Computed values

Crystal; Theory; Remark; Migration barrier of the Al vacancy (along [1-10]) [eV]; Migration barrier of the Al vacancy (along [33-2]) [eV]; Migration barrier of the Al self-interstitial (along [33-2]) [eV]
Al self-diffusion along the Σ11 (113)[1-10] symmetric tilt grain boundary in fcc Al; RPBE; the same calculation in r2SCAN missed its lab check; 0.18; 0.52; 0.41